- 1st intermediate of aq. Ga-P cleavage by H$_3$PO$_4$ (Ga(OH)$_2$(H$_2$O)-PH$_2$, cluster model for GaP), 1 further explicit water, etchant at 1 mol/L, a path on which the metal first binds the new group; at this point: with the bond whole and a new group other than water on the metal: B3LYP-D4/C-PCM length of the Ga–P bond to the leaving group 2.315 Å